rev-vdW-DF2 run on pristine Au(111), ordered monolayer of the phosphonic acid C7H9O3P (R-PO(OH)2 → RPO3H* + ½ H2, R = benzyl), coverage 3.92 molecules nm⁻², 2 per surface cell (remark: without the herringbone reconstruction) finished: average number of bonds anchoring the adsorbate to the surface = 1.5 per molecule, average O–Au bond length (molecule–surface) = 2.30 Å